First-principles data

rev-vdW-DF2 run on Ru(Me-amd)(CO)2 adsorbed on Ru/Si-terminated CsCl-type RuSi(110), Me-amd: N,N'-dimethylacetamidinate finished: shortest bond from adsorbate Ru to surface Si = 2.31 Å, shortest bond from adsorbate Ru to surface Ru = 2.81 Å, shortest bond from adsorbate N to surface Ru = 2.15 Å, shortest bond from adsorbate C to surface Ru = 2.12 Å, longest C-N bond length within the adsorbate = 1.49 Å, C-C bond length within the adsorbate = 1.51 Å